DFT results

LAK on r2SCAN geometries gives an In atom (neighbours O at 2.08, 2.20, 2.23 and 2.31 Å; nearest metal Ga at 2.91 Å; 1.47 Å from the defect) with the most spin in its sphere at an O vacancy holding one H (charge 0; as H on metal; the missing O was bonded to 1 In and 2 Ga; nearest metals In at 1.5 Å, Ga at 1.8 Å, Zn at 2.3 Å, Ga at 2.8 Å and Zn at 3.7 Å) in amorphous In-Ga-Zn oxide (In:Ga:Zn = 1:2:1) (remark: a learned potential made the glass; this form is never the stable one in HSE06) a s-projected atomic spin population (PAW sphere) of 0.107 electrons, a p-projected spin density integrated over the atomic PAW sphere of 0.084 electrons and an atomic d spin population ρ_d within the PAW radius of 0.003 electrons. PBE0-D3(BJ)//ωB97X-D3(BJ) gives gaseous SiMe3(CH2tBu) (name: trimethyl(neopentyl)silane) (remark: not checked against measurements) a vertical IP of 9.41 eV and an adiabatic ionization energy of 8.50 eV. PBE0-D3(BJ)/SMD//B3LYP-D4 with 12 explicit outer waters predicts that the aqueous-phase ligand substitution [Cd(H2O)7]²⁺ + HPO4²⁻ → [Cd(HPO4)(H2O)5] + 2 H2O (ligand, in any protonation state: phosphate) (remark: the same calculation in ωB97M-V/SMD missed its lab check; the method's mean absolute error on like measurements is 2.2 log units) has a log K for binding at 25 °C of 6.3. r2SCAN+rVV10 gives the band of the rock of GeH3 bonded to Si (2 modes per cell) at the reacting site after the step GeH4(g) → GeH3* + H* (at an adatom and the nearest rest atom (bare Si and bare Si)) on clean Si(111)-2×2 with adatoms (cell area 1.5 nm²) (remark: the product may have lower forms) an intensity-weighted average harmonic wavenumber of 446 cm-1 and a harmonic band position after H → D exchange of 338 cm-1. HSE06 ΔSCF on r2SCAN geometries predicts that a Ga atom (neighbours O at 1.83, 1.84 and 1.92 Å; H at 1.62 Å; nearest metal In at 3.08 Å; 1.62 Å from the defect) at an O vacancy holding two H (charge +2; as one H on metal and a hydroxyl; the missing O was bonded to 2 In and 1 Ga; nearest metals Ga at 1.8 Å, In at 2.1 Å, In at 3.0 Å, Ga at 3.7 Å and Ga at 3.7 Å) in a-InGaZnO4 (remark: not checked against measurements; a learned potential made the glass; without the cell's charged background, about 0.2 eV higher per unit of positive charge) has an E_B(Ga 2p) − ⟨E_B(Ga 2p, defect-free film)⟩ of 0.34 eV. scalar-relativistic r2SCAN predicts that a single gas-phase pair of neutral Mg and Re atoms (lowest state found, φ defined by V(r) = (Z_1Z_2e²/4πε_0r)φ(r)) (remark: not checked against measurements; lacks spin-orbit coupling, which matters here) has a V(r)/[Z₁Z₂e²/(4πε₀r)] at a separation of 0.9 Å of 0.0116, a V(r)/[Z₁Z₂e²/(4πε₀r)] at a separation of 1 Å of 0.00839, a V(r)/[Z₁Z₂e²/(4πε₀r)] at a separation of 1.1 Å of 0.00603, a V(r)/[Z₁Z₂e²/(4πε₀r)] at a separation of 1.2 Å of 0.00429, a V(r)/[Z₁Z₂e²/(4πε₀r)] at a separation of 1.3 Å of 0.00309 and a V(r)/[Z₁Z₂e²/(4πε₀r)] at a separation of 1.4 Å of 0.00227. rev-vdW-DF2 predicts that CH2CH adsorbed on Ni-terminated δ-Ni2Si(100) (axes b < a < c) has a smallest bond length between C of the adsorbate and Si of the surface of 1.88 Å, a smallest bond length between C of the adsorbate and Ni of the surface of 2.04 Å, a longest C–H bond in the adsorbed species of 1.10 Å and a C–C bond length in the adsorbate of 1.40 Å. rev-vdW-DF2 gives the surface reaction CH2C(C)C(CH3)CO_ads → CHC(C)C(CH3)CO_ads + H_ads on single-crystal Ru(10-15) (remark: the barrier may be far too high, as the path may not begin at the reactant's lowest pose) a stretched C-H bond length in the TS geometry (bond breaking) of 1.65 Å, an abs(ν_imag) at the TS, rigid slab of 852 cm-1, a net Bader charge of the adsorbate at the transition state of -1.25 e and a zero-point energy correction to the forward activation energy of -0.15 eV.